r2SCAN meta-GGA run on orthorhombic ZrPSe (Immm) finished: permittivity at 633 nm (ε1) = 15, permittivity at 633 nm (ε2) = 6.1
r2SCAN meta-GGA run on tetragonal GaZnV (P4/nmm) finished: permittivity at 633 nm (ε1) = 7.2, permittivity at 633 nm (ε2) = 34
r2SCAN meta-GGA run on triclinic Al₂ZnCu₈ (P1̄) finished: permittivity at 633 nm (ε1) = -13, permittivity at 633 nm (ε2) = 3.0
r2SCAN meta-GGA run on tetragonal InIr₅Sc₄ (P4/mmm) finished: permittivity at 633 nm (ε1) = -5.5, permittivity at 633 nm (ε2) = 16
r2SCAN meta-GGA run on orthorhombic AgMg₂Sc (Cmcm) finished: permittivity at 633 nm (ε1) = -12, permittivity at 633 nm (ε2) = 14
r2SCAN meta-GGA run on monoclinic Ag₂PtCa₈ (C2/m) finished: permittivity at 633 nm (ε1) = -8.6, permittivity at 633 nm (ε2) = 7.8
r2SCAN meta-GGA run on orthorhombic PtCu₂S₄ (Imma) finished: permittivity at 633 nm (ε1) = 7.0, permittivity at 633 nm (ε2) = 14
r2SCAN meta-GGA run on tetragonal InPt₄Ca₂Si₃ (P4̄m2) finished: permittivity at 633 nm (ε1) = -9.0, permittivity at 633 nm (ε2) = 14
r2SCAN meta-GGA run on tetragonal AlGaCu₂Sr (P4/nmm) finished: permittivity at 633 nm (ε1) = -15, permittivity at 633 nm (ε2) = 12
r2SCAN meta-GGA run on tetragonal ZnPtPdZr (I4̄m2) finished: permittivity at 633 nm (ε1) = 5.7, permittivity at 633 nm (ε2) = 22
r2SCAN meta-GGA run on tetragonal ZnAgCu (P4/nmm) finished: permittivity at 633 nm (ε1) = -19, permittivity at 633 nm (ε2) = 3.1
r2SCAN meta-GGA run on tetragonal ZnPt₁₂Y₃ (P4/mmm) finished: permittivity at 633 nm (ε1) = 14, permittivity at 633 nm (ε2) = 22
r2SCAN meta-GGA run on hexagonal MoZr₂B₆ (P6/mmm) finished: permittivity at 633 nm (ε1) = -1.2, permittivity at 633 nm (ε2) = 14
r2SCAN meta-GGA run on monoclinic Al₂GaPd₈ (C2/m) finished: permittivity at 633 nm (ε1) = -6.5, permittivity at 633 nm (ε2) = 17
r2SCAN+rVV10 run on tetragonal Bi₄Cu₂YLa (P4mm) finished: permittivity at 633 nm (ε1) = 5.7, permittivity at 633 nm (ε2) = 20
r2SCAN meta-GGA run on monoclinic AlPtRh₆ (C2/m) finished: permittivity at 633 nm (ε1) = -29, permittivity at 633 nm (ε2) = 32